Ag$_{2}$VO$_{2}$(AsO$_{4}$) [P$\bar{1}$] / r2SCAN+rVV10 / density ρ: 5.72 g cm⁻³ / E$_{compound}$ − E$_{competing}$ phases: 6 meV/atom / atomisation energy per atom: 4.60 eV atom⁻¹
Na$_{2}$NiRuAs$_{2}$ [P$\bar{4}$m2] / DFT-r2SCAN / V/N: 18.3 Å^3/atom